Within DFT-PBEsol, the band of the bend of OH bonded to Si (mixed with the Si-O stretch of OH bonded to Si; the lower in wavenumber of 2 such; 2 modes per cell) at the reacting site after the step O-H* + SiMe3Cl → O-SiMe3* + HCl on SiO2 (amorphous, surface OH: 4.1 nm⁻²) (1.5 nm² supercell) (remark: not checked against measurements; one small patch, and a learned potential made the glass; the product may have lower forms) is found to have an infrared intensity per cell for polarization perpendicular to the surface of 77 km/mol.
The band of the rock of GeH3 bonded to Si (mixed with the motion of the slab's own bonds; 2 modes per cell) at the reacting site after the step GeH4(g) → GeH3* + H* (at two bonded surface atoms (bare Si and bare Si)) on otherwise H-saturated Si(110) surface (1.3 nm² supercell) was studied in rev-vdW-DF2 (remark: not checked against measurements; the product may have lower forms), where its infrared intensity per cell for polarization perpendicular to the surface equals 1.2 km/mol.
The band of the twist of NH2 bonded to Hf and Si (mixed with the rock of NH2 bonded to Hf and Si; the lower in wavenumber of 2 such; 2 modes per cell) at the reacting site after the step N-HfCl3* + N2H4 → N-HfCl2(NHNH2)* + HCl (earlier: HfCl4 binds at N-H and loses Cl as HCl) on β-Si3N4(0001) surface terminated with 6.0 NH2 and 6.0 NH per nm² (1.5 nm² supercell) was studied in DFT-PBEsol (remark: not checked against measurements; the product may have lower forms; rough, from few k-points), where its in-plane infrared intensity Ix + Iy per cell equals 200 km/mol.
Within rev-vdW-DF2, the band of the Ga-O stretch of O bonded to Ga and W (one mode per cell) at the reacting site after the step O-H* + WF6 → O-WF5* + HF on InGaZnO4 (amorphous, surface OH: 6.9 nm⁻²) (1.2 nm² supercell) (remark: not checked against measurements; one small patch, and a learned potential made the glass; the product may have lower forms; less sure, as it couples to atoms that were held) is found to have an infrared intensity per cell for polarization perpendicular to the surface of 10 km/mol.